First-principles data

| Formula | System | Method | Remark | Bond length averaged over the stretching bonds [Å] |
|---|---|---|---|---|
| α-cristobalite SiO$_2$(101) with a single-silanol density of 4.9 nm⁻² | band of the Si-O stretch of OH bonded to Si (mixed with the motion of the slab's own bonds; 2 modes per cell) at the reacting site after the step O-H* + SiH2I2 → O-SiH2I* + HI, 1.6 nm² cell | PBEsol | the product may have lower forms | 1.635 |